Calculated properties

TASK run on Zn₂SnS₄ (zinc tin sulfide) (space group I4̄2m, #121) finished: excess of the minimum direct energy gap over Eg (DFT, TASK functional) = 0.00 eV
TASK run on KScSe₂ (potassium scandium selenide) (space group R3̄m, #166) finished: excess of the minimum direct energy gap over Eg (DFT, TASK functional) = 0.47 eV
TASK run on sulvanite Cu₃VS₄ (space group P4̄3m, #215) finished: excess of the minimum direct energy gap over Eg (DFT, TASK functional) = 0.29 eV
TASK run on CuMg2InS4 (space group Pmn21) finished: excess of the minimum direct energy gap over Eg (DFT, TASK functional) = 0.00 eV
TASK run on MgSnO₃ (magnesium tin oxide) (space group R3c, #161) finished: excess of the minimum direct energy gap over Eg (DFT, TASK functional) = 0.13 eV
TASK run on ZnInGaSe₄ (zinc indium gallium selenide) (space group I4̄, #82) finished: excess of the minimum direct energy gap over Eg (DFT, TASK functional) = 0.00 eV
TASK run on ordered Mg₀.₈Cd₀.₂Se (space group Cmc2₁, #36) finished: excess of the minimum direct energy gap over Eg (DFT, TASK functional) = 0.01 eV
TASK run on BaSe₃ (barium selenide) (space group P4̄2₁m, #113) finished: excess of the minimum direct energy gap over Eg (DFT, TASK functional) = 0.02 eV
TASK run on Ba₅W₂N₇ (barium tungsten nitride) (space group P1̄, #2) finished: excess of the minimum direct energy gap over Eg (DFT, TASK functional) = 0.00 eV
TASK run on Mg₃Se₂S (space group Cc, #9) finished: excess of the minimum direct energy gap over Eg (DFT, TASK functional) = 0.03 eV
TASK run on stibnite Sb2S3 (space group Pnma) finished: excess of the minimum direct energy gap over Eg (DFT, TASK functional) = 0.13 eV
TASK run on BaNd₂ZnO₅ (barium neodymium zinc oxide) (space group I4/mcm, #140) (remark: 4f levels left out) finished: excess of the minimum direct energy gap over Eg (DFT, TASK functional) = 0.28 eV